Simulation summary

hcp Zr was studied in revPBE, where its second-order elastic constant C$_{33}$ equals 160 GPa, its second-order elastic constant C$_{44}$ equals 27.8 GPa and its second-order elastic constant C$_{66}$ equals 41.4 GPa. In experiments on it, the C33 is 164.8 GPa (hcp, single crystal, 298 K), the C44 is 33.4 GPa (hexagonal, single crystal, 298 K) and the C66 is 43.2 GPa (α, single crystal, 73 K).